Formula  Symmetry  Functional  Result
Sr$_{5}$Pt$_{2}$In  I4/mcm  r2SCAN meta-GGA  mean Bader charge (Sr) 1.24 e; mean Bader charge (Pt) -1.85 e; mean Bader charge (In) -2.48 e
EuPdSi  P2$_{1}$3  r2SCAN meta-GGA  mean Bader charge (Eu) 1.35 e; mean Bader charge (Pd) -1.43 e; mean Bader charge (Si) 0.08 e
rubidium sesquioxide  Fdd2  r2SCAN meta-GGA  mean Bader charge (Rb) 0.86 e; mean Bader charge (O) -0.57 e
ScRhAl  P-62m  r2SCAN meta-GGA  mean Bader charge (Sc) 1.58 e; mean Bader charge (Rh) -2.92 e; mean Bader charge (Al) 1.34 e
Na$_{4}$PoS  I4$_{1}$/amd  r2SCAN+rVV10  mean Bader charge (Na) 0.82 e; mean Bader charge (Po) -1.60 e; mean Bader charge (S) -1.68 e
Be$_{4}$TeO$_{7}$  F$\bar{4}$3m  r2SCAN meta-GGA  mean Bader charge (Be) 1.76 e; mean Bader charge (Te) 3.56 e; mean Bader charge (O) -1.52 e
Rb$_{3}$Na$_{2}$LiI$_{6}$  C2/m  r2SCAN+rVV10  mean Bader charge (Rb) 0.81 e; mean Bader charge (Na) 0.87 e; mean Bader charge (Li) 0.92 e; mean Bader charge (I) -0.85 e
Cu$_{3}$HfSe$_{4}$  P$\bar{4}$3m  r2SCAN meta-GGA  mean Bader charge (Cu) 0.35 e; mean Bader charge (Hf) 1.84 e; mean Bader charge (Se) -0.72 e
LaCo$_{2}$Al$_{10}$  Cmcm  r2SCAN meta-GGA  mean Bader charge (La) 1.18 e; mean Bader charge (Co) -2.86 e; mean Bader charge (Al) 0.45 e
EuMn$_{2}$O$_{5}$  Pbam  r2SCAN+U  mean Bader charge (Eu) 2.12 e; mean Bader charge (Mn) 1.91 e; mean Bader charge (O) -1.19 e
FrTl$_{4}$Cl$_{5}$  Immm  r2SCAN+rVV10  mean Bader charge (Fr) 0.86 e; mean Bader charge (Tl) 0.73 e; mean Bader charge (Cl) -0.76 e
AuInSn  P$\bar{1}$  r2SCAN meta-GGA  mean Bader charge (Au) -0.89 e; mean Bader charge (In) 0.53 e; mean Bader charge (Sn) 0.36 e
Pb$_{6}$LaO$_{7}$Cl  C2/m  r2SCAN+rVV10  mean Bader charge (Pb) 1.24 e; mean Bader charge (La) 2.21 e; mean Bader charge (O) -1.27 e; mean Bader charge (Cl) -0.76 e
Ba$_{2}$ZnSbO$_{6}$  R$\bar{3}$m  r2SCAN meta-GGA  mean Bader charge (Ba) 1.62 e; mean Bader charge (Zn) 1.45 e; mean Bader charge (Sb) 2.97 e; mean Bader charge (O) -1.28 e
Y$_{4}$GaCSb  Cmcm  r2SCAN meta-GGA  mean Bader charge (Y) 1.63 e; mean Bader charge (Ga) -2.24 e; mean Bader charge (C) -2.29 e; mean Bader charge (Sb) -2.01 e
Ca$_{2}$Au$_{5}$Ge$_{3}$  Ibam  r2SCAN meta-GGA  mean Bader charge (Ca) 1.48 e; mean Bader charge (Au) -0.71 e; mean Bader charge (Ge) 0.20 e
Ba6AuP2I3  C2/m  r2SCAN+rVV10  mean Bader charge (Ba) 1.33 e; mean Bader charge (Au) -1.63 e; mean Bader charge (P) -1.91 e; mean Bader charge (I) -0.84 e
Rb5IBr4  Immm  r2SCAN+rVV10  mean Bader charge (Rb) 0.83 e; mean Bader charge (I) -0.81 e; mean Bader charge (Br) -0.84 e
RuV$_{2}$Te$_{6}$  C2/c  r2SCAN+rVV10  mean Bader charge (Ru) -0.13 e; mean Bader charge (V) 1.10 e; mean Bader charge (Te) -0.35 e
NiPdSi2  P21/m  r2SCAN meta-GGA  mean Bader charge (Ni) -0.39 e; mean Bader charge (Pd) -0.71 e; mean Bader charge (Si) 0.55 e
HfTiRh$_{2}$  P4/mmm  r2SCAN meta-GGA  mean Bader charge (Hf) 1.46 e; mean Bader charge (Ti) 1.49 e; mean Bader charge (Rh) -1.48 e
PrRhZn  Pnma  r2SCAN meta-GGA  mean Bader charge (Pr) 1.40 e; mean Bader charge (Rh) -1.32 e; mean Bader charge (Zn) -0.08 e
Zr$_{6}$C$_{2}$ON$_{3}$  C2/m  r2SCAN meta-GGA  mean Bader charge (Zr) 1.96 e; mean Bader charge (C) -2.22 e; mean Bader charge (O) -1.50 e; mean Bader charge (N) -1.94 e
TaNi$_{15}$Ge$_{4}$  P4/mmm  r2SCAN meta-GGA  mean Bader charge (Ta) 1.37 e; mean Bader charge (Ni) -0.14 e; mean Bader charge (Ge) 0.20 e